DFT results

[PBEsol] isolated S adatom on Mg(0001) (remark: not checked against measurements): energy of adsorption from the free atom (negative for stable adsorption) = -5.516 eV
[rev-vdW-DF2 on r2SCAN+rVV10 geometries] amorphous MgAl2O4, one He atom, at one cell's lowest site, centred 2.4 Å from the nearest atom of the undisturbed glass, closest contact He to O 2.46 Å (remark: not checked against measurements; a learned potential made the glass): solution energy E_sol (gas-phase reference, negative = bound) = 0.32 eV
[r2SCAN+rVV10] hydroxylated monoclinic HfO2(-111), with 2.3 terminal OH and 2.3 bridging OH per nm², band of the torsion of OH bonded to Hf (mixed with the motion of the slab's own bonds; one mode per cell) at the reacting site before the step O-H* + SiCl4 → O-SiCl3* + HCl, 1.3 nm² cell (remark: less sure, as it couples to atoms that were held): weight of the assigned motion in the band = 63 %
[HSE06] zinc-blende CdTe in F-43m, cubic, Na_{Cd} center (remark: a further charge may be stable; not checked against measurements): upper limit of the stable charge-state range = 0.00 e, minimum stable charge state = -1 e